DFT results

Task: estimate the LDA result for Al₇Cu₃Ni₄ [No. 156].
Answer: density of states within about 0.4 eV of the Fermi level 0.689 states/eV per atom, spin polarisation near the Fermi level -25.56 % and largest spin moment on one atom 0.590 μB

Q: What does r2SCAN give for NiCo₅Fe₆ [No. 47] ([010] axis strained uniaxially by +1.6%)?
A: The density of states within about 0.4 eV of the Fermi level is 0.548 states/eV per atom, the spin polarisation near the Fermi level is -52.40 % and the largest spin moment on one atom is 3.102 μB.

Task: estimate the rev-vdW-DF2 result for Mo₂WN₃ [No. 12].
Answer: density of states within about 0.4 eV of the Fermi level 0.448 states/eV per atom

Task: estimate the r2SCAN result for Ag3NbSe4 [Imm2].
Answer: density of states within about 0.4 eV of the Fermi level 0.298 states/eV per atom